Relaxed structures from a DFT study of the etch step (*CH2)2(*O)SiF + HF(g) + NH3(g) → (*CH2)2SiF2 + *OH + NH3(g) (HF breaking the Si-O back bond, with NH3 as the proton's relay; CH2 in place of two of the site's O neighbours) on α-cristobalite SiO2(101) with 4.9 single silanols per nm²

They can include metastable forms, forms that only their symmetry keeps from distorting, and reference structures, such as a clean host or a free molecule. Many lattices were held, and may come from another functional. Learned potentials proposed many of the starting structures, and made any amorphous part.

A slab (2 C, 2 F, 23 H, 1 N, 61 O and 32 Si atoms), relaxed in r2SCAN+rVV10 with the first 40 atoms held:
121
Lattice="12.8567 0 0 -2.0524 12.6918 0 0 0 25" pbc="T T F"
H 7.08 2.814 6
H 3.353 5.987 6
H -0.375 9.16 6
H 8.755 12.333 6
H 1.73 0.184 6.474
H 10.859 3.357 6.474
H 7.132 6.53 6.474
H 3.405 9.703 6.474
O 5.86 1.102 7.332
O 2.133 4.275 7.332
O 11.262 7.448 7.332
O 7.535 10.621 7.332
Si 6.589 2.542 7.355
Si 2.862 5.715 7.355
Si -0.866 8.888 7.355
Si 8.264 12.061 7.355
Si 2.254 0.295 7.843
O 9.267 0.518 7.774
Si 11.383 3.467 7.843
O 5.539 3.691 7.774
Si 7.656 6.64 7.843
O 1.812 6.864 7.774
Si 3.929 9.813 7.843
O 10.941 10.037 7.774
O 0 2.816 7.898
O 9.129 5.989 7.898
O 5.402 9.162 7.898
O 1.675 12.335 7.898
Si 5.232 0.017 8.345
O 2.383 1.84 8.29
Si 1.505 3.19 8.345
O 11.512 5.013 8.29
Si 10.634 6.363 8.345
O 7.785 8.186 8.29
Si 6.907 9.536 8.345
O 4.058 11.358 8.29
O 7.806 2.577 8.414
O 4.078 5.75 8.414
O 0.351 8.923 8.414
O 9.481 12.096 8.414
Si 5.38 4.894 8.847
Si 1.647 8.064 8.847
Si 10.78 11.239 8.848
Si 9.098 1.713 8.857
O 10.407 2.667 8.867
O 6.68 5.852 8.866
O 2.955 9.016 8.868
O -0.773 12.194 8.866
O 5.236 0.626 9.846
O 1.579 3.883 9.797
O 10.683 7.029 9.813
O 6.927 10.14 9.845
O 5.219 4.306 10.344
O 1.424 7.468 10.332
O 10.586 10.652 10.339
O 8.85 1.137 10.352
O 9.28 5.316 11.185
Si 4.568 0.426 11.313
O 0.359 2.145 11.276
Si 0.991 3.623 11.268
Si 10.047 6.739 11.259
O 5.538 8.456 11.311
Si 6.314 9.876 11.311
O 1.773 11.669 11.321
O 3.489 1.632 11.57
O -0.115 4.752 11.602
O 9.004 7.912 11.639
O 11.077 0.722 11.666
O 5.286 11.062 11.688
Si 9.576 1.312 11.801
Si 1.969 7.631 11.844
Si 5.756 4.478 11.86
Si -1.719 10.832 11.85
O 3.434 6.958 11.978
O -0.271 10.14 12.014
O 7.24 3.863 12.051
O 9.67 2.9 12.159
O 2.134 9.19 12.241
Si 12.533 1.072 12.267
Si 8.792 4.243 12.301
O 5.84 6.03 12.295
O -1.534 12.382 12.258
O 2.161 3.747 12.377
O 11.211 6.75 12.379
Si 4.948 7.377 12.356
O 7.499 9.897 12.418
Si 1.252 10.544 12.365
H 6.272 1.598 12.485
C 5.818 0.611 12.643
Si 3.404 2.768 12.736
Si -0.336 5.876 12.747
O 4.755 3.655 12.821
O 0.945 6.863 12.839
Si 8.843 9.062 12.764
O 10.084 10.086 12.825
Si 5.162 12.153 12.888
C 8.772 0.38 13.176
H 7.495 12.383 13.528
H 5.274 0.686 13.595
O 12.525 1.734 13.751
O 8.967 4.905 13.783
O 5.066 8.061 13.828
O 1.352 11.125 13.882
H 8.592 1.086 13.998
H 9.876 4.951 14.115
O 3.222 2.121 14.211
O -0.691 5.151 14.164
O 8.706 8.4 14.249
F 4.86 11.303 14.235
H -0.339 4.261 14.294
H 8.476 7.464 14.282
H 12.106 1.154 14.426
H 2.441 1.576 14.358
H 2.134 10.891 14.39
H 4.749 7.555 14.58
F 9.24 12.616 15.232
H 8.04 9.889 15.443
H 6.767 10.921 15.361
H 8.56 11.813 15.45
N 7.693 10.795 15.764
H 7.587 10.749 16.772

A slab (2 C, 2 F, 23 H, 1 N, 61 O and 32 Si atoms), relaxed in r2SCAN+rVV10 with the first 40 atoms held:
121
Lattice="12.8567 0 0 -2.0524 12.6918 0 0 0 25" pbc="T T F"
H 7.08 2.814 6
H 3.353 5.987 6
H -0.375 9.16 6
H 8.755 12.333 6
H 1.73 0.184 6.474
H 10.859 3.357 6.474
H 7.132 6.53 6.474
H 3.405 9.703 6.474
O 5.86 1.102 7.332
O 2.133 4.275 7.332
O 11.262 7.448 7.332
O 7.535 10.621 7.332
Si 6.589 2.542 7.355
Si 2.862 5.715 7.355
Si -0.866 8.888 7.355
Si 8.264 12.061 7.355
Si 2.254 0.295 7.843
O 9.267 0.518 7.774
Si 11.383 3.467 7.843
O 5.539 3.691 7.774
Si 7.656 6.64 7.843
O 1.812 6.864 7.774
Si 3.929 9.813 7.843
O 10.941 10.037 7.774
O 0 2.816 7.898
O 9.129 5.989 7.898
O 5.402 9.162 7.898
O 1.675 12.335 7.898
Si 5.232 0.017 8.345
O 2.383 1.84 8.29
Si 1.505 3.19 8.345
O 11.512 5.013 8.29
Si 10.634 6.363 8.345
O 7.785 8.186 8.29
Si 6.907 9.536 8.345
O 4.058 11.358 8.29
O 7.806 2.577 8.414
O 4.078 5.75 8.414
O 0.351 8.923 8.414
O 9.481 12.096 8.414
Si 5.381 4.892 8.842
Si 1.646 8.063 8.844
Si 10.781 11.242 8.848
Si 9.094 1.712 8.86
O 10.407 2.665 8.865
O 6.678 5.855 8.868
O 2.956 9.01 8.87
O -0.773 12.196 8.867
O 5.255 0.637 9.842
O 1.592 3.894 9.794
O 10.668 7.025 9.82
O 6.943 10.105 9.853
O 8.822 1.135 10.342
O 5.221 4.287 10.332
O 1.395 7.454 10.32
O 10.597 10.677 10.353
O 0.362 2.139 11.226
O 9.289 5.297 11.203
Si 4.638 0.448 11.333
Si 0.998 3.619 11.257
Si 10.045 6.723 11.27
Si 6.306 10.022 11.332
O 1.822 11.695 11.339
O 5.448 8.64 11.472
O 11.057 0.735 11.601
O 3.536 1.656 11.573
O -0.122 4.734 11.598
O 5.467 11.331 11.633
O 9.008 7.892 11.686
Si 9.525 1.263 11.803
Si 5.747 4.52 11.84
Si 1.946 7.636 11.826
O 3.419 6.972 11.937
Si -1.713 10.852 11.865
O -0.254 10.209 12.047
O 7.219 3.906 12.088
Si 12.494 1.095 12.206
O 9.618 2.86 12.174
O 5.851 6.101 12.174
O 2.098 9.187 12.215
Si 8.785 4.225 12.318
Si 4.916 7.407 12.337
O -1.588 12.403 12.321
O 2.146 3.73 12.385
O 11.215 6.74 12.388
O 7.511 9.93 12.437
Si 1.287 10.577 12.379
H 6.382 1.605 12.472
C 5.85 0.67 12.691
Si 3.424 2.786 12.733
Si -0.332 5.861 12.742
O 4.716 3.766 12.83
O 0.949 6.845 12.833
Si 8.836 9.077 12.766
O 10.104 10.07 12.833
Si 5.081 12.11 13.112
C 8.808 0.324 13.204
F 4.193 10.706 13.512
H 7.519 12.265 13.454
H 5.281 0.875 13.606
O 12.45 1.839 13.669
O 8.999 4.892 13.799
O 4.977 7.801 13.947
O 1.404 11.135 13.907
H 8.767 1.009 14.059
H 9.917 4.889 14.111
H 2.892 1.228 14.237
O 3.242 2.123 14.206
O -0.678 5.13 14.16
H 2.319 11.094 14.222
H -0.324 4.236 14.262
O 8.587 8.467 14.272
H 12.246 1.291 14.431
H 8.734 7.519 14.371
H 4.884 7.019 14.502
H 5.553 9.165 14.852
F 5.136 12.193 14.906
H 7.109 9.663 15.092
H 5.799 10.806 15.266
N 6.146 9.816 15.414
H 6.085 9.575 16.398

A slab (2 C, 2 F, 23 H, 1 N, 61 O and 32 Si atoms), relaxed in r2SCAN+rVV10 with the first 40 atoms held:
121
Lattice="12.8567 0 0 -2.0524 12.6918 0 0 0 25" pbc="T T F"
H 7.08 2.814 6
H 3.353 5.987 6
H -0.375 9.16 6
H 8.755 12.333 6
H 1.73 0.184 6.474
H 10.859 3.357 6.474
H 7.132 6.53 6.474
H 3.405 9.703 6.474
O 5.86 1.102 7.332
O 2.133 4.275 7.332
O 11.262 7.448 7.332
O 7.535 10.621 7.332
Si 6.589 2.542 7.355
Si 2.862 5.715 7.355
Si -0.866 8.888 7.355
Si 8.264 12.061 7.355
Si 2.254 0.295 7.843
O 9.267 0.518 7.774
Si 11.383 3.467 7.843
O 5.539 3.691 7.774
Si 7.656 6.64 7.843
O 1.812 6.864 7.774
Si 3.929 9.813 7.843
O 10.941 10.037 7.774
O 0 2.816 7.898
O 9.129 5.989 7.898
O 5.402 9.162 7.898
O 1.675 12.335 7.898
Si 5.232 0.017 8.345
O 2.383 1.84 8.29
Si 1.505 3.19 8.345
O 11.512 5.013 8.29
Si 10.634 6.363 8.345
O 7.785 8.186 8.29
Si 6.907 9.536 8.345
O 4.058 11.358 8.29
O 7.806 2.577 8.414
O 4.078 5.75 8.414
O 0.351 8.923 8.414
O 9.481 12.096 8.414
Si 1.637 8.062 8.843
Si 10.778 11.241 8.844
Si 9.1 1.714 8.862
O 10.409 2.668 8.866
Si 5.378 4.896 8.86
O 6.685 5.846 8.866
O 2.955 9.003 8.873
O -0.77 12.187 8.867
O 1.589 3.906 9.784
O 10.715 6.998 9.82
O 5.285 0.584 9.866
O 6.964 10.115 9.859
O 1.301 7.469 10.307
O 10.538 10.678 10.339
O 8.862 1.148 10.356
O 5.199 4.38 10.391
O 0.381 2.043 11.104
Si 0.961 3.545 11.212
O 9.237 5.276 11.156
Si 10.052 6.669 11.239
O 5.545 8.392 11.227
Si 4.648 0.337 11.342
Si 6.332 9.82 11.315
O 1.847 11.578 11.315
O 3.528 1.531 11.551
O -0.195 4.612 11.578
O 9.038 7.867 11.599
O 11.037 0.823 11.785
O 3.352 6.942 11.79
Si 1.863 7.568 11.812
Si 11.103 10.832 11.845
O 5.386 11.013 11.77
Si 9.482 1.303 11.857
Si 5.652 4.514 11.942
O -0.304 10.157 11.958
Si 12.543 1.1 12.224
O 9.541 2.897 12.241
O 7.154 3.962 12.16
O 2.107 3.645 12.346
Si 8.725 4.272 12.331
Si 4.811 7.408 12.281
O 1.99 9.093 12.318
O -1.597 12.373 12.306
O 11.189 6.646 12.388
Si 1.217 10.52 12.37
O 5.668 6.052 12.475
O 7.477 9.732 12.48
H 6.315 1.498 12.641
Si 3.346 2.66 12.696
Si -0.375 5.735 12.732
Si 8.873 8.977 12.748
C 5.822 0.526 12.757
O 4.66 3.6 12.842
O 0.919 6.7 12.805
O 10.07 10.048 12.822
Si 5.069 11.926 13.124
C 8.691 0.327 13.175
F 3.767 10.719 13.511
H 7.448 12.364 13.525
H 4.223 9.078 13.63
H 5.195 0.624 13.655
O -0.203 1.875 13.669
O 4.682 8.203 13.715
O 8.989 5.02 13.772
O 1.203 11.171 13.87
H 8.521 1.023 14.01
H 0.686 1.846 14.058
O 2.915 1.939 14.105
H 9.902 4.942 14.094
O -0.725 4.986 14.138
H 3.066 0.986 14.159
H -0.513 4.04 14.157
H 8.845 7.252 14.169
O 8.76 8.219 14.208
H 2.102 11.114 14.232
F 5.504 11.472 14.715
H 5.775 8.576 14.913
H 7.42 8.812 15.171
H 6.289 10.097 15.305
N 6.475 9.095 15.501
H 6.352 8.894 16.487

A slab (2 C, 2 F, 23 H, 1 N, 61 O and 32 Si atoms), relaxed in r2SCAN+rVV10 with the first 40 atoms held:
121
Lattice="12.8567 0 0 -2.0524 12.6918 0 0 0 25" pbc="T T F"
H 7.08 2.814 6
H 3.353 5.987 6
H -0.375 9.16 6
H 8.755 12.333 6
H 1.73 0.184 6.474
H 10.859 3.357 6.474
H 7.132 6.53 6.474
H 3.405 9.703 6.474
O 5.86 1.102 7.332
O 2.133 4.275 7.332
O 11.262 7.448 7.332
O 7.535 10.621 7.332
Si 6.589 2.542 7.355
Si 2.862 5.715 7.355
Si -0.866 8.888 7.355
Si 8.264 12.061 7.355
Si 2.254 0.295 7.843
O 9.267 0.518 7.774
Si 11.383 3.467 7.843
O 5.539 3.691 7.774
Si 7.656 6.64 7.843
O 1.812 6.864 7.774
Si 3.929 9.813 7.843
O 10.941 10.037 7.774
O 0 2.816 7.898
O 9.129 5.989 7.898
O 5.402 9.162 7.898
O 1.675 12.335 7.898
Si 5.232 0.017 8.345
O 2.383 1.84 8.29
Si 1.505 3.19 8.345
O 11.512 5.013 8.29
Si 10.634 6.363 8.345
O 7.785 8.186 8.29
Si 6.907 9.536 8.345
O 4.058 11.358 8.29
O 7.806 2.577 8.414
O 4.078 5.75 8.414
O 0.351 8.923 8.414
O 9.481 12.096 8.414
Si 5.373 4.891 8.84
Si 10.778 11.24 8.847
Si 9.103 1.711 8.875
O 10.408 2.67 8.868
O 6.683 5.837 8.869
Si 1.655 8.067 8.852
O 2.955 9.025 8.866
O -0.771 12.19 8.87
O 5.152 0.656 9.815
O 1.573 3.906 9.789
O 10.739 7.028 9.811
O 6.921 10.176 9.827
O 5.126 4.273 10.314
O 10.561 10.671 10.346
O 8.925 1.166 10.404
O 1.509 7.499 10.361
O 9.324 5.391 11.234
O 5.846 8.249 11.246
Si 4.662 0.474 11.348
O 0.443 2.127 11.263
Si 1.026 3.63 11.272
Si 10.139 6.782 11.28
Si 6.343 9.799 11.287
O 1.97 11.686 11.515
H 6.577 1.678 11.648
O 9.132 7.987 11.632
O 3.493 1.558 11.673
O -0.098 4.722 11.658
O 5.138 10.768 11.692
O 11.122 0.798 11.81
O 7.276 3.787 11.757
Si 5.768 4.374 11.789
Si -1.698 10.836 11.837
H 4.759 12.684 11.812
Si 9.617 1.387 11.874
Si 2.065 7.66 11.874
O -0.23 10.16 11.916
O 3.567 7.084 12.032
C 6.215 0.819 12.233
O 9.708 2.983 12.195
Si 8.745 4.278 12.24
Si 12.621 1.093 12.3
O 2.233 3.776 12.344
O 5.893 5.886 12.294
Si 5.135 7.301 12.345
O -1.49 12.38 12.265
O 11.311 6.762 12.393
O 2.126 9.204 12.352
O 7.559 9.969 12.363
Si 1.257 10.562 12.411
H 4.761 10.686 12.64
Si 3.412 2.756 12.759
O 4.83 3.536 12.808
Si -0.239 5.881 12.79
O 1.061 6.838 12.836
Si 8.864 9.11 12.759
O 10.153 10.091 12.871
H 6.808 12.18 13.199
C 8.841 0.573 13.356
O 8.736 4.972 13.717
Si 7.129 1.081 13.777
O -0.231 1.732 13.799
O 5.316 7.904 13.848
O 1.227 11.178 13.933
H 6.232 8.02 14.14
H 9.555 0.797 14.161
H 0.641 1.888 14.189
O 2.979 2.164 14.217
O 8.496 8.393 14.18
N 4.224 10.521 14.189
F 7.182 2.609 14.281
H 11.975 4.411 14.328
O -0.397 5.24 14.267
H 8.914 7.541 14.35
H 4.148 9.512 14.269
H 8.281 4.46 14.395
H 3.326 10.937 14.417
H 3.392 1.34 14.498
H 0.686 10.71 14.575
H 4.879 10.826 14.901
F 6.541 0.376 15.086

A slab (2 C, 2 F, 23 H, 1 N, 61 O and 32 Si atoms), relaxed in r2SCAN+rVV10 with the first 40 atoms held:
121
Lattice="12.8567 0 0 -2.0524 12.6918 0 0 0 25" pbc="T T F"
H 7.08 2.814 6
H 3.353 5.987 6
H -0.375 9.16 6
H 8.755 12.333 6
H 1.73 0.184 6.474
H 10.859 3.357 6.474
H 7.132 6.53 6.474
H 3.405 9.703 6.474
O 5.86 1.102 7.332
O 2.133 4.275 7.332
O 11.262 7.448 7.332
O 7.535 10.621 7.332
Si 6.589 2.542 7.355
Si 2.862 5.715 7.355
Si -0.866 8.888 7.355
Si 8.264 12.061 7.355
Si 2.254 0.295 7.843
O 9.267 0.518 7.774
Si 11.383 3.467 7.843
O 5.539 3.691 7.774
Si 7.656 6.64 7.843
O 1.812 6.864 7.774
Si 3.929 9.813 7.843
O 10.941 10.037 7.774
O 0 2.816 7.898
O 9.129 5.989 7.898
O 5.402 9.162 7.898
O 1.675 12.335 7.898
Si 5.232 0.017 8.345
O 2.383 1.84 8.29
Si 1.505 3.19 8.345
O 11.512 5.013 8.29
Si 10.634 6.363 8.345
O 7.785 8.186 8.29
Si 6.907 9.536 8.345
O 4.058 11.358 8.29
O 7.806 2.577 8.414
O 4.078 5.75 8.414
O 0.351 8.923 8.414
O 9.481 12.096 8.414
Si 1.646 8.066 8.848
Si 10.78 11.241 8.847
Si 9.1 1.712 8.87
O 10.408 2.666 8.868
Si 5.378 4.895 8.856
O 6.683 5.847 8.866
O 2.956 9.014 8.869
O -0.772 12.192 8.866
O 5.241 0.624 9.842
O 1.573 3.909 9.786
O 10.675 7.005 9.821
O 6.957 10.128 9.843
O 1.387 7.51 10.343
O 10.571 10.672 10.343
O 8.877 1.153 10.381
O 5.19 4.349 10.37
O 0.311 2.126 11.152
Si 0.93 3.616 11.226
O 9.211 5.318 11.201
Si 4.539 0.407 11.284
Si 10.002 6.733 11.254
O 5.499 8.434 11.262
Si 6.292 9.849 11.28
O 1.729 11.654 11.276
O 3.447 1.606 11.512
O -0.18 4.734 11.574
O 8.989 7.941 11.594
O 5.264 11.055 11.593
O 11.035 0.812 11.854
Si 9.5 1.324 11.886
Si 5.66 4.505 11.914
Si 1.907 7.648 11.866
Si 11.082 10.853 11.866
O 3.376 7.002 11.979
O 7.149 3.912 12.124
O -0.326 10.164 12.056
Si 12.547 1.126 12.266
O 9.541 2.911 12.264
O 2.052 9.202 12.326
O -1.569 12.408 12.269
H 6.269 1.56 12.431
O 2.077 3.712 12.364
Si 8.704 4.285 12.351
O 5.721 6.044 12.405
O 11.155 6.731 12.387
Si 4.884 7.425 12.38
O 7.429 9.853 12.435
Si 1.201 10.578 12.366
C 5.787 0.589 12.612
Si 3.31 2.718 12.69
Si -0.393 5.849 12.737
O 4.649 3.619 12.823
O 0.882 6.843 12.828
Si 8.797 9.047 12.764
O 10.009 10.116 12.823
Si 5.097 12.079 12.849
C 8.682 0.319 13.212
H 5.293 0.683 13.587
H 7.39 12.327 13.602
O -0.193 1.856 13.724
O 8.903 5.008 13.803
O 1.357 11.296 13.831
O 4.977 8.104 13.852
H 4.824 9.057 13.918
H 8.446 0.989 14.05
F 4.638 11.081 14.043
H 0.691 1.827 14.121
O 2.903 1.973 14.089
O -0.733 5.101 14.142
H 3.132 1.04 14.181
H -0.458 4.178 14.22
H 9.804 4.989 14.158
H 8.616 7.336 14.179
O 8.689 8.3 14.204
H 1.938 10.867 14.465
H 7.441 8.907 15.703
F 6.595 11.779 16.006
H 5.87 8.718 16.089
H 6.592 10.793 16.125
N 6.701 9.257 16.31
H 6.958 9.045 17.268

A slab (2 C, 2 F, 23 H, 1 N, 61 O and 32 Si atoms), relaxed in r2SCAN+rVV10 with the first 40 atoms held:
121
Lattice="12.8567 0 0 -2.0524 12.6918 0 0 0 25" pbc="T T F"
H 7.08 2.814 6
H 3.353 5.987 6
H -0.375 9.16 6
H 8.755 12.333 6
H 1.73 0.184 6.474
H 10.859 3.357 6.474
H 7.132 6.53 6.474
H 3.405 9.703 6.474
O 5.86 1.102 7.332
O 2.133 4.275 7.332
O 11.262 7.448 7.332
O 7.535 10.621 7.332
Si 6.589 2.542 7.355
Si 2.862 5.715 7.355
Si -0.866 8.888 7.355
Si 8.264 12.061 7.355
Si 2.254 0.295 7.843
O 9.267 0.518 7.774
Si 11.383 3.467 7.843
O 5.539 3.691 7.774
Si 7.656 6.64 7.843
O 1.812 6.864 7.774
Si 3.929 9.813 7.843
O 10.941 10.037 7.774
O 0 2.816 7.898
O 9.129 5.989 7.898
O 5.402 9.162 7.898
O 1.675 12.335 7.898
Si 5.232 0.017 8.345
O 2.383 1.84 8.29
Si 1.505 3.19 8.345
O 11.512 5.013 8.29
Si 10.634 6.363 8.345
O 7.785 8.186 8.29
Si 6.907 9.536 8.345
O 4.058 11.358 8.29
O 7.806 2.577 8.414
O 4.078 5.75 8.414
O 0.351 8.923 8.414
O 9.481 12.096 8.414
Si 1.647 8.065 8.848
Si 10.783 11.242 8.848
Si 9.099 1.712 8.869
O 10.408 2.667 8.867
Si 5.377 4.892 8.85
O 6.68 5.849 8.868
O 2.957 9.014 8.87
O -0.771 12.195 8.865
O 5.242 0.647 9.829
O 1.586 3.92 9.78
O 10.667 7.006 9.823
O 6.923 10.121 9.852
O 5.186 4.308 10.348
O 1.399 7.492 10.338
O 8.876 1.151 10.378
O 10.601 10.678 10.351
O 0.321 2.14 11.131
Si 0.941 3.627 11.218
O 9.203 5.332 11.213
Si 4.553 0.425 11.275
Si 10.005 6.74 11.264
O 5.509 8.448 11.333
Si 6.29 9.869 11.314
O 1.786 11.651 11.269
O 3.43 1.596 11.508
O -0.169 4.745 11.564
O 9.005 7.954 11.622
O 5.258 11.063 11.649
O 11.054 0.814 11.817
Si 9.52 1.328 11.874
Si 5.671 4.464 11.883
Si 1.917 7.642 11.86
Si -1.739 10.878 11.872
O 3.381 6.976 11.992
O 7.16 3.873 12.094
O -0.288 10.206 12.088
Si 12.557 1.143 12.246
H 6.344 1.603 12.247
O 9.57 2.917 12.242
Si 8.707 4.274 12.344
O 5.744 6.009 12.343
O 2.077 9.196 12.29
O -1.546 12.436 12.267
O 2.084 3.715 12.362
O 11.164 6.729 12.391
Si 4.895 7.382 12.377
O 7.462 9.89 12.433
Si 1.253 10.586 12.37
C 5.836 0.679 12.554
Si 3.309 2.71 12.685
Si -0.383 5.849 12.737
O 4.654 3.607 12.812
O 0.891 6.847 12.829
Si 8.825 9.08 12.774
O 10.041 10.143 12.826
Si 5.102 12.142 12.862
C 8.722 0.323 13.205
H 5.399 0.898 13.536
H 7.427 12.292 13.528
O -0.204 1.887 13.7
O 8.875 4.975 13.809
O 1.438 11.274 13.844
O 5.003 8.063 13.855
H 8.55 0.962 14.081
H 0.666 1.834 14.124
O 2.913 1.974 14.091
O -0.706 5.087 14.138
F 4.578 11.273 14.118
H 3.138 1.039 14.184
H -0.469 4.15 14.183
H 9.769 4.961 14.179
O 8.719 8.386 14.239
H 8.575 7.432 14.256
H 2.269 11.075 14.292
H 4.745 7.513 14.6
H 5.956 9.717 15.25
H 7.519 9.559 15.669
N 6.644 9.999 15.943
H 6.608 11.544 16.095
F 6.528 12.527 16.209
H 6.368 9.597 16.832

A slab (2 C, 2 F, 23 H, 1 N, 61 O and 32 Si atoms), relaxed in r2SCAN+rVV10 with the first 40 atoms held:
121
Lattice="12.8567 0 0 -2.0524 12.6918 0 0 0 25" pbc="T T F"
H 7.08 2.814 6
H 3.353 5.987 6
H -0.375 9.16 6
H 8.755 12.333 6
H 1.73 0.184 6.474
H 10.859 3.357 6.474
H 7.132 6.53 6.474
H 3.405 9.703 6.474
O 5.86 1.102 7.332
O 2.133 4.275 7.332
O 11.262 7.448 7.332
O 7.535 10.621 7.332
Si 6.589 2.542 7.355
Si 2.862 5.715 7.355
Si -0.866 8.888 7.355
Si 8.264 12.061 7.355
Si 2.254 0.295 7.843
O 9.267 0.518 7.774
Si 11.383 3.467 7.843
O 5.539 3.691 7.774
Si 7.656 6.64 7.843
O 1.812 6.864 7.774
Si 3.929 9.813 7.843
O 10.941 10.037 7.774
O 0 2.816 7.898
O 9.129 5.989 7.898
O 5.402 9.162 7.898
O 1.675 12.335 7.898
Si 5.232 0.017 8.345
O 2.383 1.84 8.29
Si 1.505 3.19 8.345
O 11.512 5.013 8.29
Si 10.634 6.363 8.345
O 7.785 8.186 8.29
Si 6.907 9.536 8.345
O 4.058 11.358 8.29
O 7.806 2.577 8.414
O 4.078 5.75 8.414
O 0.351 8.923 8.414
O 9.481 12.096 8.414
Si 1.646 8.066 8.849
Si 10.779 11.241 8.845
Si 9.1 1.712 8.87
O 10.408 2.667 8.868
Si 5.378 4.894 8.857
O 6.683 5.847 8.866
O 2.955 9.015 8.869
O -0.771 12.191 8.866
O 5.244 0.615 9.848
O 1.577 3.912 9.784
O 10.661 7.005 9.824
O 6.965 10.133 9.838
O 1.389 7.512 10.345
O 10.564 10.668 10.338
O 8.882 1.148 10.378
O 5.191 4.346 10.37
O 0.327 2.121 11.146
Si 0.938 3.614 11.224
O 9.218 5.312 11.215
O 5.504 8.433 11.249
Si 4.551 0.404 11.296
Si 10.003 6.729 11.265
Si 6.289 9.852 11.269
O 1.726 11.658 11.294
O 3.465 1.609 11.521
O -0.178 4.726 11.575
O 8.988 7.93 11.63
O 5.259 11.058 11.568
O 11.048 0.81 11.844
Si 9.51 1.315 11.881
Si 5.667 4.504 11.912
Si 1.91 7.645 11.868
Si 11.084 10.849 11.856
O 3.383 7.006 11.977
O -0.33 10.144 12.037
O 7.152 3.903 12.12
Si 12.561 1.121 12.257
O 9.544 2.899 12.264
O 2.044 9.197 12.341
O -1.556 12.402 12.258
O 2.085 3.715 12.361
Si 8.706 4.273 12.358
O 5.731 6.045 12.395
O 11.166 6.729 12.388
Si 4.893 7.425 12.372
O 7.426 9.864 12.424
Si 1.191 10.573 12.367
H 6.258 1.548 12.504
C 5.788 0.565 12.64
Si 3.319 2.723 12.694
Si -0.387 5.841 12.738
O 4.656 3.626 12.829
O 0.891 6.832 12.829
Si 8.792 9.061 12.773
O 10.008 10.127 12.821
Si 5.109 12.062 12.846
C 8.703 0.293 13.199
H 7.419 12.284 13.544
H 5.278 0.609 13.611
O -0.18 1.846 13.718
O 8.896 4.982 13.816
O 4.998 8.108 13.841
O 1.342 11.311 13.82
H 4.818 9.057 13.904
F 4.7 11.03 14.026
H 8.49 0.935 14.064
H 0.709 1.83 14.106
O 2.9 1.983 14.092
O -0.724 5.094 14.145
H 3.148 1.056 14.195
H -0.458 4.168 14.217
H 9.798 4.984 14.167
O 8.672 8.381 14.244
H 8.512 7.429 14.267
H 1.585 10.771 14.576
H 7.313 9.33 15.592
H 5.805 9.067 16.14
H 6.29 11.196 16.165
F 6.114 12.17 16.158
N 6.617 9.665 16.258
H 6.987 9.483 17.185

A slab (2 C, 2 F, 20 H, 61 O and 32 Si atoms), relaxed in r2SCAN+rVV10 with the first 40 atoms held:
117
Lattice="12.8567 0 0 -2.0524 12.6918 0 0 0 25" pbc="T T F"
H 7.08 2.814 6
H 3.353 5.987 6
H -0.375 9.16 6
H 8.755 12.333 6
H 1.73 0.184 6.474
H 10.859 3.357 6.474
H 7.132 6.53 6.474
H 3.405 9.703 6.474
O 5.86 1.102 7.332
O 2.133 4.275 7.332
O 11.262 7.448 7.332
O 7.535 10.621 7.332
Si 6.589 2.542 7.355
Si 2.862 5.715 7.355
Si -0.866 8.888 7.355
Si 8.264 12.061 7.355
Si 2.254 0.295 7.843
O 9.267 0.518 7.774
Si 11.383 3.467 7.843
O 5.539 3.691 7.774
Si 7.656 6.64 7.843
O 1.812 6.864 7.774
Si 3.929 9.813 7.843
O 10.941 10.037 7.774
O 0 2.816 7.898
O 9.129 5.989 7.898
O 5.402 9.162 7.898
O 1.675 12.335 7.898
Si 5.232 0.017 8.345
O 2.383 1.84 8.29
Si 1.505 3.19 8.345
O 11.512 5.013 8.29
Si 10.634 6.363 8.345
O 7.785 8.186 8.29
Si 6.907 9.536 8.345
O 4.058 11.358 8.29
O 7.806 2.577 8.414
O 4.078 5.75 8.414
O 0.351 8.923 8.414
O 9.481 12.096 8.414
Si 10.779 11.24 8.845
Si 9.097 1.71 8.864
O 10.405 2.663 8.873
Si 5.377 4.894 8.852
O 6.68 5.849 8.865
Si 1.649 8.066 8.855
O 2.954 9.021 8.864
O -0.771 12.19 8.864
O 1.567 3.945 9.766
O 10.625 7.012 9.824
O 6.992 10.135 9.829
O 5.293 0.598 9.861
O 5.184 4.32 10.349
O 10.563 10.675 10.338
O 8.842 1.086 10.356
O 1.436 7.526 10.362
H 5.521 11.988 10.683
O 0.298 2.186 11.122
Si 0.91 3.679 11.204
Si 4.6 0.471 11.328
O 9.156 5.403 11.281
Si 9.961 6.809 11.282
O 5.361 8.646 11.335
Si 6.256 9.989 11.254
O 5.313 11.323 11.356
O 1.764 11.735 11.366
O 3.516 1.698 11.487
O -0.198 4.8 11.546
O 8.977 8.044 11.624
O 11.035 0.849 11.785
Si 9.492 1.335 11.851
Si 5.653 4.564 11.883
Si 1.907 7.699 11.904
Si 11.077 10.896 11.854
O -0.332 10.209 12.046
O 9.503 2.929 12.138
O 7.116 3.931 12.132
O 3.379 7.079 12.106
Si 12.54 1.17 12.22
O 5.763 6.138 12.224
O -1.564 12.461 12.213
O 2.056 3.773 12.336
O 2.02 9.256 12.35
H 6.294 1.701 12.424
Si 8.673 4.297 12.371
O 11.143 6.801 12.384
Si 4.911 7.499 12.402
O 7.387 9.974 12.406
Si 1.186 10.639 12.401
C 5.768 0.779 12.718
Si 3.308 2.804 12.664
Si -0.417 5.902 12.725
O 4.608 3.759 12.828
O 0.863 6.888 12.836
Si 8.75 9.165 12.782
O 9.994 10.203 12.829
C 8.803 0.336 13.246
H 7.345 12.107 13.228
H 5.139 1.11 13.556
Si 5.014 12.543 13.624
O -0.225 1.882 13.689
F 4.792 10.957 13.821
O 8.863 4.853 13.878
O 5.203 8.023 13.909
O 1.312 11.375 13.857
H 9.154 0.888 14.132
H 0.663 1.883 14.079
O 2.87 2.051 14.05
O -0.757 5.137 14.119
H 5.008 8.949 14.101
H 3.13 1.13 14.175
H -0.491 4.211 14.189
H 9.758 5.053 14.18
O 8.627 8.527 14.258
H 7.833 8.019 14.457
H 1.178 10.845 14.647
F 6.841 0.328 15.142
